Simulation summary

| Compound | Space group | Case | Theory | Result | expt. |
|---|---|---|---|---|---|
| rock-salt SnAs | Fm-3m | (210) surface | r2SCAN | γ_surf 0.51 J/m2 | - |
| Mg2InNbO6 | #146 | - | r2SCAN | theoretical band gap Eg 3.84 eV | - |
| CsMgI3 | #194 | - | HSE06 | theoretical minimum direct band gap 4.18 eV | band gap 4.8 eV (CsNiCl3 type, approximate value) |
| Ca2AuSi | #12 | - | r2SCAN | E_f -0.69 eV per atom | - |
| Li6Sr3Ta2O11 | #51 | - | r2SCAN | net magnetic moment μ 0.00 μB per atom | - |
| InTiAsO6 | #149 | compare: mixture | PBEsol against the same mixture | energy above the competing phase assemblage at the GGA-PBEsol level 13 meV atom⁻¹ | - |
| ZnAl2Rh2O7 | #160 | - | r2SCAN | signed distance to the hull of all other phases (positive above) 31 meV atom⁻¹ | - |
| Ti2Pd2In | P4/mbm | (201) surface | RPBE | DFT (RPBE) adsorption energy for C* 1.80 eV | - |